Computed values

1. magnesium germanium phosphide (MgGeP2) [P-4m2], (102) surface plane: DFT (r2SCAN) (remark: may be polar) surface energy 0.73 J/m²
2. cubic thulium dihydride, (331) surface plane: DFT (r2SCAN) work function 2.05 eV
3. CuAu2NbTeSe3 [Cm], (001) surface plane: DFT (r2SCAN) surface energy 0.40 J/m²
4. Cs5Co9CuAs10 [P4/n]: DFT (r2SCAN) density 6.05 g/cm³, energy above competing phases 21 meV/atom, cohesive energy 3.49 eV/atom, states at Fermi level 0.44 per eV per atom
5. BeZr6Cl12 [R-3]: hybrid DFT (HSE06) frequency of the strongest Raman line in HSE06 214 cm⁻¹, scattering efficiency of the strongest Raman line above 50 cm⁻¹ in HSE06 2340.3 10⁻⁹ per cm and steradian, scattering efficiency of all the Raman lines above 50 cm⁻¹, longitudinal ones aside, in HSE06 6983.6 10⁻⁹ per cm and steradian, share of the strongest Raman line in the spectrum's area, in HSE06 34 %, highest vibration at Γ, without the longitudinal shift, in HSE06 722 cm⁻¹
6. Tl4Al3Ge3O12F [P-43n]: DFT (r2SCAN) volume 18.2 Å³ per atom
7. CaAlSiO3N [Pnma]: DFT (r2SCAN) volume 9.2 Å³ per atom
8. FeGeSi [Cmce]: hybrid DFT (HSE06) calculated band gap 1.20 eV
9. Mg8CuAg7Sb8 [F-43m]: r²SCAN+rVV10 shear modulus 25 GPa, Young's modulus 66 GPa
10. TlBi3Te2I6 [C2], (021) surface plane: r²SCAN+rVV10 surface energy 0.26 J/m²
11. Ni4TaNb4Sb3O24 [P-1]: r²SCAN+U largest atomic moment 1.71 μB, magnetisation 0.00 T, lead of parallel spins over the best other order -4 meV per magnetic atom
12. InWO4 [C2/m], temperature: 600, bands: hse06, carriers: holes, doping: 19: AMSET without the carriers' screening of phonons (r²SCAN's bands fitted to HSE06's, with spin-orbit coupling) Seebeck coefficient with 10¹⁹ holes per cm³ at 600 K by AMSET 489 μV/K, peak power factor with holes at 600 K by AMSET 3.5 μW/(cm K²), peak power factor with holes at 600 K by AMSET along the best axis 9.1 μW/(cm K²), ratio of the best axis's peak power factor with holes at 600 K by AMSET to the worst axis's at that doping 13.8, peak figure of merit with holes at 600 K for an assumed lattice 0.19
13. germanium(IV) sulfide (GeS2) [P4_2/nmc]: HSE06, on the structure from r²SCAN+rVV10, of the electrons alone, at long wavelengths birefringence in HSE06 0.235, refractive index in HSE06 2.323 [lab value: GeS2 (amorphous): refractive index = 2.2 (at 589 nm)]
14. Hf2Co3Ni [R-3m]: DFT (r2SCAN) shear modulus 77 GPa, Young's modulus 201 GPa
15. PtSnS [P2_13], (100) surface plane: DFT (r2SCAN) surface energy 0.93 J/m²
16. ScAsO3 [R-3]: vdW-DF-cx exfoliation energy 13.1 meV/Å²
17. Si3O2F6 [C2/c]: hybrid DFT (HSE06) net moment 0.00 μB per atom
18. ZrSnO4 [Cmmm], (010) surface: DFT (r2SCAN) surface energy 1.15 J/m²
19. Sr2Be2Al2O7 [R-3m]: hybrid DFT (HSE06) calculated least direct gap 5.03 eV
20. Ba8MnGe [P4/nmm]: DFT (r2SCAN) volume 56.4 Å³ per atom
21. LiAgCl2 [Fd-3m]: r²SCAN+rVV10 bulk modulus 44 GPa
22. Nb2W2AlC3 [P6_3/mmc], (0001) surface plane: DFT (r2SCAN) surface energy 2.38 J/m²
23. ordered In0.25Ga1.75O3 [P-1]: Boltzmann equation in the hybrid HSE06 ratio of the best direction's lattice thermal conductivity to the worst's at 300 K by the Boltzmann equation in HSE06 1.63, lattice thermal conductivity in its worst direction at 300 K by the Boltzmann equation in HSE06 8.03 W/(m K), mean width of the phonons, as a share of their frequency, at 300 K by the Boltzmann equation in HSE06 1.47 %, mean lattice thermal conductivity in HSE06 at 300 K 10.41 W/(m K)
24. La7Mo7O30 [R-3], (11-20) surface plane: r²SCAN+U surface energy 0.47 J/m²